DFT results

With LDA, we obtain for a neutral F vacancy (site 2 of 3) in AgHgF6 (space group P-1) (32-atom cell) (remark: doubtful: the average over energy may be far from the value at the Fermi level itself, and can even change the other way) a density of states within about 0.4 eV of the Fermi energy of 0.311 states/eV per atom.
Calculations on Li$_{Ga}$ in B2 CoGa (site fraction 1/16) with r2SCAN+SOC yield a density of states within about 0.4 eV of the Fermi energy of 0.429 states/eV per atom.
Calculations on Sn$_{In}$ (site 2 of 2) in Sc$_{12}$ZnIn$_{3}$ (space group P4/mmm, #123) (site fraction 1/6) with r2SCAN+rVV10 yield a density of states within about 0.4 eV of the Fermi energy of 1.384 states/eV per atom.
With HSEsol, we obtain for Ta$_{2}$Nb$_{10}$Sn$_{3}$As (space group Pmmm, #47) a density of states within about 0.4 eV of the Fermi energy of 0.738 states/eV per atom.
Calculations on Pb$_{Ga}$ in Mg$_{2}$Rh$_{5}$GaB$_{2}$ (space group P4/mbm, #127) (site fraction 1/4) with HSE06 yield a density of states within about 0.4 eV of the Fermi energy of 0.205 states/eV per atom.
Calculations on La$_{6}$AuGa (space group C2/m, #12) with r2SCAN+rVV10+SOC yield a density of states within about 0.4 eV of the Fermi energy of 0.968 states/eV per atom.
Calculations on As$_{P}$ in SrPdP (space group P6$_{3}$/mmc, #194) (site fraction 1/8) with optB88-vdW (remark: doubtful) yield a density of states within about 0.4 eV of the Fermi energy of 0.547 states/eV per atom.
With r2SCAN, we obtain for Mn$_{Ti}$ in Ti$_{2}$GaN MAX phase (site fraction 1/16) a density of states within about 0.4 eV of the Fermi energy of 0.405 states/eV per atom, a spin polarisation near the Fermi level of -1.23 %, a net spin magnetization integrated over the cell of 3.798 μB and a maximum local spin moment of 3.503 μB.
Calculations on S$_{Te}$ (next to 1 Ag and 3 Ga) in silver gallium ditelluride (AgGaTe$_{2}$) (space group R3m, #160) (site fraction 1/14) with r2SCAN yield a density of states within about 0.4 eV of the Fermi energy of 0.256 states/eV per atom.
Calculations on Ti$_{2}$CrN$_{3}$ (space group P-3m1, #164) with optPBE-vdW yield a density of states within about 0.4 eV of the Fermi energy of 0.413 states/eV per atom, a spin polarisation near the Fermi level of -7.85 % and a maximum local spin moment of 2.299 μB.
Calculations on As$_{S}$ (site 3 of 7) in TaMo$_{3}$S$_{7}$Se (space group P3m1, #156) (site fraction 1/28) with r2SCAN yield a density of states within about 0.4 eV of the Fermi energy of 0.182 states/eV per atom.
With BEEF-vdW, we obtain for Ru$_{Fe}$ in SrSc$_{2}$FeO$_{6}$ (space group R-3, #148) (site fraction 1/4) a density of states within about 0.4 eV of the Fermi energy of 0.547 states/eV per atom, a spin polarisation near the Fermi level of -17.21 %, a net spin magnetization integrated over the cell of 8.321 μB and a maximum local spin moment of 2.457 μB.
With BEEF-vdW, we obtain for BaCuGe$_{3}$ (space group Fmm2, #42) a density of states within about 0.4 eV of the Fermi energy of 0.283 states/eV per atom.
With r2SCAN+SOC, we obtain for Sr$_{2}$Pt$_{4}$Zn$_{3}$Al (space group P-4m2, #115) a density of states within about 0.4 eV of the Fermi energy of 0.328 states/eV per atom.
Calculations on Co substituting for Cr (site 1 of 2) in Cr3C2 (space group Cmcm) (1 in 18) with OFR2 yield a density of states within about 0.4 eV of the Fermi energy of 0.788 states/eV per atom.
Calculations on HfZn3Ga3 (space group R-3m) with r2SCAN+SOC yield a density of states within about 0.4 eV of the Fermi energy of 0.263 states/eV per atom.